DFT results

Crystal & Space group & Case & Functional & Remark & Result & lab value \\
\hline
Pt3SeS5 & - & Sb substituting for Pt (next to 6 S) in a sheet, 1 in 9 & HISS & doubtful & CBM depth below vacuum 4.32 eV & - \\
RhNi$_{4}$Cu$_{4}$ & I4/mmm, No. 139 & - & HSE06 & doubtful: the run may have ended in a false, metastable or unconverged electronic or spin state & density of states within about 0.2 eV of the Fermi energy 0.322 states/eV per atom; spin polarisation near the Fermi level -17.47 %; max. atomic spin moment m$_{s}$ 0.837 μ_B & - \\
In$_{3}$SbSe$_{2}$ & I4/mmm, No. 139 & neutral indium-on-selenium antisite (InSe), 30-atom simulation cell, with respect to the elemental phases & r2SCAN & - & energy of formation 1.37 eV & - \\
Ge$_{2}$Si$_{9}$C & Cm, No. 8 & neutral silicon-on-germanium antisite (SiGe) (site 1 of 2), 48-atom simulation cell, with respect to the elemental phases & PBEsol & doubtful: the cell isn't fully relaxed & energy of formation -0.16 eV & - \\
Fe$_{3}$Al & Fm$\bar{3}$m, No. 225 & substitutional cobalt on the iron site (CoFe) (next to 8 Fe), 1/24 substitution & PBEsol & - & substitutional energy 0.09 eV & - \\
NiMn$_{6}$Pd & Pmm2, No. 25 & - & PBEsol & doubtful & lattice constant a 2.530 Å; lattice parameter b 8.078 Å; c 4.301 Å; mass density 9.347 g/cc; mean NN distance 2.421 Å; average nearest-neighbor distance around Ni (CN = 12) 2.522 Å & - \\
La2Pd3RuGe4 & P-4m2 & neutral Ru-on-Pd antisite (5-fold site), 30-atom cell, from the pure elements & PET-OMat-S (machine-learned potential) & - & energy of formation 0.89 eV & - \\
Zr2NbSi2 & P4/mbm & (101) surface, 11.4 Å film & HSEsol & - & density of states within about 0.2 eV of the Fermi energy 0.443 states/eV per atom & - \\
KInCl3 & R3 & Br substituting for Cl (site 2 of 2), 16.7% Br & HSE06 & - & computed width of the largest electronic gap close to E$_{F}$ 3.057 eV; computed HOMO-LUMO gap 3.057 eV & - \\
Zr3S2Se4 & R3 & - & LDA & - & hole eff. mass (directional harmonic avg.) 0.575 m_e & - \\
Ti$_{2}$V$_{2}$Ir & I4/mmm, No. 139 & (110) surface plane, 8.6 Å thick film & PBEsol & - & density of states within about 0.2 eV of the Fermi energy 1.036 states/eV per atom & - \\
Nb$_{8}$Co & I4/mmm, No. 139 & - & HSE06 & - & density of states within about 0.2 eV of the Fermi energy 0.698 states/eV per atom & - \\
FeCoPt & P-6m2 & (11-20) surface, 8.2 Å film & EAM (force field) & - & specific surface energy 2.26 J/m^2 & - \\
NiSi & - & (001) thin film, thickness ≈ 8 Å, Co substituted for the outermost Ni & HSE06 & - & computed VBM–CBM gap 0.00 eV & - \\
YSc$_{2}$In$_{2}$N$_{5}$ & C2/m, No. 12 & - & SevenNet-0 (machine-learned potential) & - & volume 12.8 Å3/atom & - \\
Fe$_{6}$CoPt & I4/mmm, No. 139 & substitutional copper on the platinum site (CuPt), 1/4 substitution & PBEsol & - & density of states within about 0.4 eV of the Fermi energy 0.759 states/eV per atom; spin polarisation near the Fermi level -26.48 %; net spin magnetization integrated over the cell 70.89 μ_B; max. atomic spin moment m$_{s}$ 2.728 μ_B & - \\
YZn$_{3}$ & Pnma, No. 62 & (001) surface plane, 14.9 Å thick film & PET-OMAD-S (machine-learned potential) & - & specific surface energy 1.14 J/m^2 & - \\
SrCa$_{2}$Pt$_{8}$Pd & C2/m, No. 12 & - & PBEsol & - & density of states within about 0.4 eV of the Fermi energy 0.604 states/eV per atom & - \\
Cs2AgNbSe4 & C2/c & Sb substituting for Se, 1 in 16 & SCAN+rVV10 & doubtful: it includes the strain energy of another functional's geometry & substitutional energy 2.53 eV & - \\
CaAlSiN$_{3}$ & P2$_{1}$, No. 4 & (100) surface plane, 14.7 Å thick film & r2SCAN+D3(BJ) & - & specific surface energy 1.88 J/m^2 & - \\
LiNbO3-type MgTiO3 & R3c & Sc substituting for Ti, 1 in 8 & HSE06 & - & computed width of the largest electronic gap close to E$_{F}$ 4.642 eV; computed HOMO-LUMO gap 0.000 eV; net spin magnetization integrated over the cell 1 μ_B; max. atomic spin moment m$_{s}$ 0.158 μ_B & undoped MgTiO3 (R-3): band gap 3.7 eV (298 K) \\
ZrMnZn$_{4}$ & F$\bar{4}$3m, No. 216 & neutral manganese-on-zinc antisite (MnZn), 24-atom host supercell & HSE06 & - & density of states within about 0.4 eV of the Fermi energy 0.411 states/eV per atom; spin polarisation near the Fermi level -57.05 %; net spin magnetization integrated over the cell 9.476 μ_B; max. atomic spin moment m$_{s}$ 4.029 μ_B & - \\
Fe$_{2}$Co$_{2}$Al & R$\bar{3}$m, No. 166 & (0001) surface plane, 12.4 Å thick film & LDA & - & density of states within about 0.2 eV of the Fermi energy 0.568 states/eV per atom; spin polarisation near the Fermi level -21.32 %; max. atomic spin moment m$_{s}$ 2.711 μ_B & - \\
Co$_{5}$Al & P$\bar{6}$2m, No. 189 & (10$\bar{1}$0) surface plane, 11.2 Å thick film & PBEsol & - & mean NN distance 2.392 Å; slab thickness between the outermost nuclei 9.712 Å; minimum interatomic distance 2.329 Å & - \\
CuAlTe2 & Pm & sheet, 1 layer & HSE06+D3 & doubtful & CBM depth below vacuum 3.27 eV & - \\
Y$_{5}$NiAu$_{4}$ & P4/mmm, No. 123 & (101) surface plane, 6.9 Å thick film & HSE06 & doubtful: it includes the strain energy of another functional's geometry & specific surface energy 1.14 J/m^2 & - \\
AuBiOSe & P2$_{1}$, No. 4 & substitutional tellurium on the selenium site (TeSe) (site 1 of 2), 1/8 substitution & SCAN+rVV10 & doubtful: it includes the strain energy of another functional's geometry & substitutional energy 0.34 eV & - \\
YSbS$_{3}$ & P2$_{1}$/m, No. 11 & (010) surface plane, 8.1 Å thick film & HSE06 & - & specific surface energy 0.44 J/m^2 & - \\
CrAl$_{8}$ & I4/mmm, No. 139 & (001) surface plane, 3.9 Å thick film & PBEsol & doubtful & density of states within about 0.2 eV of the Fermi energy 0.594 states/eV per atom; spin polarisation near the Fermi level -1.95 % & - \\
HfZr4C5 & C2/m & neutral Zr vacancy (site 2 of 2), 30-atom cell & HSE06 & - & density of states within about 0.4 eV of the Fermi energy 0.270 states/eV per atom & - \\
GeS$_{2}$ & I$\bar{4}$2d, No. 122 & substitutional iridium on the germanium site (IrGe), 1/10 substitution & PBEsol & - & net spin magnetization integrated over the cell 1 μ_B; max. atomic spin moment m$_{s}$ 0.332 μ_B & - \\
TaPd$_{2}$ & Immm, No. 71 & (010) surface plane, 7.7 Å thick film & r2SCAN+SOC & - & computed VBM–CBM gap 0.00 eV & - \\